Q: What does r2SCAN on HSE06 geometries give for Co on a lattice site (Co_Ge) in diamond-cubic Ge (Fd-3m, No. 227) (at the measured lattice, charge 0, spin 1/2, about C3v symmetry, nucleus: Ge with 4 Ge at 2.44 to 2.45 Å, 4.01 Å from the atom with the most spin, mean of 3 alike) (remark: may be spin-contaminated)?
A: The net spin on the atom (in its Voronoi cell) is 0.013 electrons.

Task: estimate the PBEsol on HSE06 geometries result for a pair made of vanadium incorporated on the Si sublattice and a C monovacancy in 4H-SiC (P6_3mc, No. 186) (4H polytype, charge +1, spin 1, on the hexagonal site of C and the hexagonal site of Si, about C3v symmetry, nucleus: Si with 4 C at 1.86 to 1.90 Å, 3.09 Å from the atom with the most spin, mean of 6 alike).
Answer: net spin on the atom (in its Voronoi cell) 0.009 electrons

Q: What does PBEsol on HSE06 geometries give for the F-Si pair (F_O–Si_Hf) in ferroelectric orthorhombic HfO2 (charge 0, spin 1/2, on the O site with 3 Hf at a mean 2.10 Å, about C1 symmetry, nucleus: F with 2 Hf at 2.07 to 2.17 Å, part of the defect, 2.63 Å from the atom with the most spin) (remark: this charge is never the stable one; the electron may be partly the host's own)?
A: The net spin on the atom (in its Voronoi cell) is 0.040 electrons.

Task: estimate the HSE06 result for the Sr-W pair (Sr_Hf–W_Hf) in ordered Hf0.5Zr0.5O2 (Pc, No. 7) (polar orthorhombic phase, Hf and Zr in alternate (001) planes, charge -2, spin 1, about C1 symmetry, nucleus: Zr with 7 O at 2.04 to 2.25 Å, 3.43 Å from the atom with the most spin).
Answer: net spin on the atom (in its Voronoi cell) 0.005 electrons, net s spin on the atom (in its PAW sphere) 0.002 electrons and net d spin on the atom (in its PAW sphere) 0.003 electrons

Task: estimate the PBEsol on HSE06 geometries result for Sr incorporated on the Al sublattice (Sr_Al) in w-AlN (charge 0, spin 1/2, about Cs symmetry, nucleus: Al with 4 N at 1.85 to 1.90 Å, 1.9 Å from the atom with the most spin, mean of 2 alike).
Answer: net spin on the atom (in its Voronoi cell) -0.002 electrons

Q: What does DD-PBE0 on HSE06 geometries give for the N-N pair (N_O–N_O) in hexagonal La2O3 (P-3m1, No. 164) (charge +1, spin 1/2, on the O site with 6 La at a mean 2.73 Å and the O site with 4 La at a mean 2.39 Å, about Cs symmetry, nucleus: La with 2 N at 2.34 to 2.70 Å and 5 O at 2.35 to 3.01 Å, 2.7 Å from the atom with the most spin, mean of 2 alike) (remark: this charge is never the stable one)?
A: The net spin on the atom (in its Voronoi cell) is 0.007 electrons.

Task: estimate the PBEsol on HSE06 geometries result for the Se-H pair (Se_As–H_i) in zinc-blende GaAs (F-43m, No. 216) (charge +1, spin 1/2, about C3v symmetry, nucleus: Ga with 1 H at 1.69 Å and 3 As at 2.42 Å, 3.45 Å from the atom with the most spin) (remark: this charge is never the stable one).
Answer: net spin on the atom (in its Voronoi cell) 0.122 electrons

Task: estimate the PBEsol on HSE06 geometries result for the La-Ti pair (La_Hf–Ti_Hf) in HfSiO4 (I4_1/amd, No. 141) (charge +1, spin 1, about C1 symmetry, nucleus: La with 8 O at 2.31 to 2.46 Å, part of the defect, 4.83 Å from the atom with the most spin).
Answer: net spin on the atom (in its Voronoi cell) 0.014 electrons

Task: estimate the r2SCAN on HSE06 geometries result for Pd on Ga's site in wurtzite GaN (P63mc) (charge 0, spin 3/2, about C3v symmetry, nucleus: Ga with 4 N at 1.93 to 1.95 Å, 3.2 Å from the atom with the most spin, mean of 3 alike).
Answer: net spin on the atom (in its Voronoi cell) 0.004 electrons

Q: What does r2SCAN on HSE06 geometries give for vanadium incorporated on the Zr sublattice in monoclinic ZrO2 (charge -1, spin 1, about C1 symmetry, nucleus: Zr with 7 O at 2.08 to 2.27 Å, 3.42 Å from the atom with the most spin)?
A: The net spin on the atom (in its Voronoi cell) is 0.003 electrons.

Q: What does PBEsol on HSE06 geometries give for the S-S pair (S_O–S_O) in α-quartz SiO2 (charge +1, spin 1/2, about C2 symmetry, nucleus: Si with 3 O at 1.59 to 1.60 Å and 1 S at 2.13 Å, 2.13 Å from the atom with the most spin, mean of 2 alike)?
A: The net spin on the atom (in its Voronoi cell) is 0.003 electrons.

Task: estimate the DD-PBE0 on HSE06 geometries result for Al on Ti's site next to interstitial H in rutile TiO2 (P42/mnm) (charge -1, spin 1/2, about C1 symmetry, nucleus: Ti with 6 O at 1.87 to 2.05 Å, 2.89 Å from the atom with the most spin).
Answer: net spin on the atom (in its Voronoi cell) 0.095 electrons

Task: estimate the r2SCAN on HSE06 geometries result for the Ga-Cr pair (Ga_Si–Cr_i) in Si-I (charge 0, spin 5/2, about C3v symmetry, nucleus: Si with 4 Si at 2.32 to 2.35 Å, 4.82 Å from the atom with the most spin, mean of 3 alike).
Answer: net spin on the atom (in its Voronoi cell) 0.017 electrons

Task: estimate the DD-PBE0 on HSE06 geometries result for vanadium incorporated on the Zn sublattice in zincite (ZnO) (charge +1, spin 1, about C3v symmetry, nucleus: V with 4 O at 1.91 to 1.92 Å, part of the defect and with the most spin).
Answer: net spin on the atom (in its Voronoi cell) 1.844 electrons

Q: What does r2SCAN on HSE06 geometries give for the Ca-Si pair (Ca_Y–Si_Y) in C-type Y2O3 (charge -1, spin 1/2, on the Y site with 6 O at a mean 2.28 Å and the Y site with 6 O at a mean 2.28 Å, about C1 symmetry, nucleus: O with 4 Y at 2.21 to 2.30 Å, 4.18 Å from the atom with the most spin) (remark: this charge is never the stable one)?
A: The net spin on the atom (in its Voronoi cell) is 0.059 electrons.

Task: estimate the DD-PBE0 on HSE06 geometries result for the Sn-vacancy pair (Sn_In–V_P) in zinc-blende InP (F-43m, No. 216) (charge +1, spin 1/2, about Cs symmetry, nucleus: In with 3 P at 2.55 to 2.58 Å, with the most spin, mean of 2 alike) (remark: this charge is never the stable one).
Answer: net spin on the atom (in its Voronoi cell) 0.167 electrons

Task: estimate the DD-PBE0 on HSE06 geometries result for interstitial Mo (Mo_i) in alpha-Al2O3 (charge +1, spin 1/2, about Ci symmetry, nucleus: Al with 6 O at 1.83 to 2.00 Å, 2.85 Å from the atom with the most spin, mean of 2 alike).
Answer: net spin on the atom (in its Voronoi cell) 0.004 electrons